Simulation summary

BEEF-vdW gives the neutral osmium self-interstitial (Os_i) in tetragonal PbOsO3 [I41/amd, No. 141] (40-atom cell) a mean density of states in a window of roughly ±0.4 eV centred on E_F of 0.547 states/eV per atom.